First-principles data

According to r2SCAN+U, Cr2NiPbO8 (P-3m1) has an average electron effective mass of 2.50 mₑ.